crystal & symmetry & theory & lowest optical phonon frequency at Γ (imaginary shown as negative) [cm^-1] \\
\hline
SrAg₂Te₂ & P3̄m1 & MACE-MPA-0 (machine-learned potential) & 28.13 \\